Calculated properties

With PBEsol, we obtain for RuIrGe2 [Pmn21, orthorhombic] a density of states N(E) averaged over approximately E_F ± 0.2 eV of 0.356 states/eV per atom.
Calculations on a (110) slab of Cu (8.9 Å film) with r2SCAN yield a density of states N(E) averaged over approximately E_F ± 0.2 eV of 0.273 states/eV per atom.
Calculations on a (11-20) slab of Ni2Ge [P63/mmc, hexagonal] (7.9 Å film) with revPBE yield a density of states N(E) averaged over approximately E_F ± 0.2 eV of 0.768 states/eV per atom.
With PBE, we obtain for a (10-10) slab of CoNiAs2 [P-3m1, trigonal] (9.4 Å film) a density of states N(E) averaged over approximately E_F ± 0.2 eV of 0.651 states/eV per atom.
Calculations on a (100) slab of tetragonal Fe2As (5.5 Å film) with PBE yield a density of states N(E) averaged over approximately E_F ± 0.2 eV of 0.807 states/eV per atom, a spin polarization around the Fermi energy of -15.05 % and a max. atomic spin moment m_s of 2.584 μ_B.
Calculations on a (101) slab of AgAu [P4/mmm, tetragonal] (9.4 Å film) with PBE yield a density of states N(E) averaged over approximately E_F ± 0.2 eV of 0.306 states/eV per atom.
Calculations on a (0001) surface slab of Ru (about 8 Å thick) with vdW-DF-cx yield a density of states N(E) averaged over approximately E_F ± 0.2 eV of 1.206 states/eV per atom.
With BLYP, we obtain for the (001) surface of HfNbO4 [P21/c] (8.0 Å film) a density of states N(E) averaged over approximately E_F ± 0.2 eV of 0.634 states/eV per atom.